r²SCAN-D4//ωB97X-D3(BJ) predicts that gas-phase OH⁺ formation via e⁻ + InF(OH)2 → InF(OH) + OH⁺ + 2e⁻ (remark: not checked against measurements) has a thermochemical threshold energy at 0 K of 16.29 eV.

PBE0-D3(BJ)//ωB97X-D3(BJ) predicts that the gas-phase dissociative electron attachment e⁻ + GeF2(NH2)2 → GeF(NH2)2 + F⁻ (remark: not checked against measurements) has a thermochemical threshold energy at 0 K of 2.17 eV.

ωB97M-V//ωB97X-D3(BJ) gives dissociative electron capture by gaseous V(O)H3 to give VH3 + O⁻ (remark: not checked against measurements; unsure, as CCSD(T) disagrees) a thermochemical threshold energy at 0 K of 4.33 eV.

B2GP-PLYP-D3(BJ)//ωB97X-D3(BJ) predicts that the gas-phase ion-pair formation e⁻ + AlCl(OSiMe3) → AlCl⁻ + OSiMe3⁺ (rearranged) + e⁻ (remark: not checked against measurements) has a thermochemical threshold energy at 0 K of 9.61 eV.

ωB97M-V//ωB97X-D3(BJ) gives the gas-phase dissociative electron attachment e⁻ + Si(NEt2)(OMe)2 → Si(OMe)2 + NEt2⁻ (remark: not checked against measurements) a thermochemical threshold energy at 0 K of 1.07 eV.

B2GP-PLYP-D3(BJ)//ωB97X-D3(BJ) predicts that the gas-phase dissociative electron attachment e⁻ + SiCl3(NHMe) → SiCl3 + NHMe⁻ (remark: not checked against measurements) has a thermochemical threshold energy at 0 K of 4.05 eV.

B2GP-PLYP-D3(BJ)//ωB97X-D3(BJ) gives OH⁻ formation from Rh(OH)2 by gas-phase DEA with loss of neutral Rh(OH) (remark: not checked against measurements) a thermochemical threshold energy at 0 K of 1.56 eV.

B2GP-PLYP-D3(BJ)//ωB97X-D3(BJ) gives the gas-phase dissociative ionization e⁻ + BBr3(SMe2) → BBr3 + Me2S⁺ + 2 e⁻ (remark: not checked against measurements) a thermochemical threshold energy at 0 K of 9.38 eV.

ωB97M-V//ωB97X-D3(BJ) gives the SiFBr + H⁺ + 2e⁻ channel in the electron ionization of gas-phase SiHFBr (remark: not checked against measurements) a thermochemical threshold energy at 0 K of 15.18 eV.

CCSD(T)//ωB97X-D3(BJ) predicts that dissociative electron attachment to gas-phase ZnBr yielding Br⁻ and Zn (remark: not checked against measurements) has a thermochemical threshold energy at 0 K of -1.65 eV.

PBE0-D3(BJ)//ωB97X-D3(BJ) gives the gas-phase dissociative ionization e⁻ + Ti(MeCp)Br3 → TiBr3 + MeCp⁺ + 2 e⁻ (remark: not checked against measurements; a ground state's spin is unsure) a thermochemical threshold energy at 0 K of 11.07 eV.

CCSD(T)//ωB97X-D3(BJ) gives the WO2 + F⁺ + 2e⁻ channel in the electron ionization of gas-phase WO2F (remark: not checked against measurements; some of this molecule's thresholds have a large triples correction) a thermochemical threshold energy at 0 K of 23.47 eV.

CCSD(T)//ωB97X-D3(BJ) gives the gas-phase dissociative ionization e⁻ + AlMe3(OH2) → AlMe3⁺ + H2O + 2 e⁻ (remark: not checked against measurements) a thermochemical threshold energy at 0 K of 9.64 eV.

CCSD(T)//ωB97X-D3(BJ) gives the gas-phase ion-pair formation e⁻ + W(O)Me2 → W(O)Me⁺ + CH3⁻ + e⁻ (remark: not checked against measurements; a ground state's spin is unsure) a thermochemical threshold energy at 0 K of 10.65 eV.

ωB97M-V//ωB97X-D3(BJ) gives the gas-phase dissociative electron attachment e⁻ + GaCl2(dmae) → GaCl2⁻ + dmae (dmae: 2-dimethylaminoethoxo) (remark: not checked against measurements) a thermochemical threshold energy at 0 K of 1.66 eV.

ωB97M-V//ωB97X-D3(BJ) predicts that gas-phase dissociative attachment (e + PCl2(SH) → SH + PCl2⁻) (remark: not checked against measurements) has a thermochemical threshold energy at 0 K of 1.04 eV.

r²SCAN-D4//ωB97X-D3(BJ) predicts that the electron-induced heterolytic dissociation CF3OCF3 → CF3O⁻ + CF3⁺ in the gas phase (parent molecule: bis(trifluoromethyl) ether) (remark: not checked against measurements) has a thermochemical threshold energy at 0 K of 8.97 eV.

B2GP-PLYP-D3(BJ)//ωB97X-D3(BJ) gives the gas-phase dissociative electron attachment e⁻ + Ir(CO)(PMe3) → Ir(CO)⁻ + PMe3 (remark: not checked against measurements; includes a large, rough spin-orbit shift) a thermochemical threshold energy at 0 K of 1.03 eV.

B2GP-PLYP-D3(BJ)//ωB97X-D3(BJ) predicts that the gas-phase dissociative electron attachment e⁻ + Hf(SMe)4 → Hf(SMe)3 + SMe⁻ (remark: not checked against measurements) has a thermochemical threshold energy at 0 K of 2.41 eV.

B2GP-PLYP-D3(BJ)//ωB97X-D3(BJ) gives the gas-phase dissociative ionization e⁻ + GeH3 → GeH2⁺ (as loosely held pieces) + H + 2 e⁻ (remark: not checked against measurements) a thermochemical threshold energy at 0 K of 11.15 eV.

PBE0-D3(BJ)//ωB97X-D3(BJ) predicts that dissociative electron capture by gaseous SnBrI to give SnI + Br⁻ (remark: not checked against measurements) has a thermochemical threshold energy at 0 K of 0.04 eV.

r²SCAN-D4//ωB97X-D3(BJ) gives the gas-phase dissociative electron attachment e⁻ + APTES → CH3CH2OSi(CH2CH2CH2)(OCH2CH3)2⁻ (rearranged) + NH2 (parent molecule: (3-aminopropyl)triethoxysilane) (remark: not checked against measurements) a thermochemical threshold energy at 0 K of 2.16 eV.

ωB97M-V//ωB97X-D3(BJ) predicts that the gas-phase dissociative electron attachment e⁻ + ZrCp(OH) → Zr(OH) + Cp⁻ (remark: not checked against measurements) has a thermochemical threshold energy at 0 K of 2.69 eV.

ωB97M-V//ωB97X-D3(BJ) predicts that the gas-phase electron-impact dissociative ionization e + SiH2F2 → SiHF2⁺ + H + 2e (remark: not checked against measurements) has a thermochemical threshold energy at 0 K of 12.36 eV.

B2GP-PLYP-D3(BJ)//ωB97X-D3(BJ) gives the reaction CoO(OH)(g) + e⁻ → CoO⁺(g) + OH(g) + 2e⁻ (remark: not checked against measurements) a thermochemical threshold energy at 0 K of 12.65 eV.

ωB97M-V//ωB97X-D3(BJ) predicts that gas-phase dissociative attachment (e + C3H8 → CH3 + C2H5⁻) (parent molecule: propane) (remark: not checked against measurements) has a thermochemical threshold energy at 0 K of 4.01 eV.

r²SCAN-D4//ωB97X-D3(BJ) gives the gas-phase dissociative ionization e⁻ + InMe(iPr) → In(iPr) + CH3⁺ + 2 e⁻ (remark: not checked against measurements) a thermochemical threshold energy at 0 K of 11.31 eV.

B2GP-PLYP-D3(BJ)//ωB97X-D3(BJ) gives the gas-phase dissociative electron attachment e⁻ + SeMe(CF3) → SeMe + CF3⁻ (remark: not checked against measurements) a thermochemical threshold energy at 0 K of 1.01 eV.

ωB97M-V//ωB97X-D3(BJ) predicts that the gas-phase dissociative electron attachment e⁻ + Al(iPr)3 → Al(iPr)2⁻ + iPr (remark: not checked against measurements) has a thermochemical threshold energy at 0 K of 1.99 eV.

r²SCAN-D4//ωB97X-D3(BJ) gives the gas-phase dissociative electron attachment e⁻ + CF3CHFCHF2 → CF3CHFCHF + F⁻ (parent molecule: 1,1,1,2,3,3-hexafluoropropane) (remark: not checked against measurements) a thermochemical threshold energy at 0 K of 1.52 eV.

r²SCAN-D4//ωB97X-D3(BJ) gives gas-phase CO⁺ formation via e⁻ + Mn(CO)3 → Mn(CO)2 + CO⁺ + 2e⁻ (remark: not checked against measurements) a thermochemical threshold energy at 0 K of 14.95 eV.

r²SCAN-D4//ωB97X-D3(BJ) gives the gas-phase electron-impact dissociative ionization e + NFBr2 → NFBr⁺ + Br + 2e (remark: not checked against measurements) a thermochemical threshold energy at 0 K of 11.51 eV.